Computed values

compound & symmetry & method & net magnetic moment μ [Bohr magnetons per atom] \\
\hline
Ca$_{2}$FeAl$_{2}$Si$_{3}$O$_{12}$(OH) & P2$_{1}$/m, monoclinic & r²SCAN+U & 0.0 \\